DFT results

Task: estimate the DFT (r2SCAN) result for a Cl interstitial in B1 magnesia (remark: the guest may have taken a host atom's site; this charge state isn't settled).
Answer: shortest Cl–Mg bond length, q = +2 2.31 Å